DFT results

Formula & Case & Theory & Remark & Lowest-formation-energy charge state with the Fermi level at the valence band edge of amorphous InGa₃Zn₂O₈ [e] & q at EF = E_CBM of amorphous InGa₃Zn₂O₈ [e] \\
\hline
near-interfacial V_O defect with one N atom added, a-HfO₂ on a-InGa₃Zn₂O₈ & z = 0.1 Å into amorphous HfO₂, with z = 0 at interface 2 & HSE06 hybrid DFT & one site in one model; shallow levels aren't counted; includes a wider rearrangement of the stack; its depth differs with its charge & 4 & -1 \\
O vacancy with 2 added H atoms near the amorphous Al₂O₃/amorphous InGa₃Zn₂O₈ interface & z = 1.2 Å into amorphous Al₂O₃, with z = 0 at interface 1 & TASK & one site in one model; shallow levels aren't counted; the passivant doesn't stay bonded at the defect; includes a wider rearrangement of the stack; its depth differs with its charge & 4 & 2 \\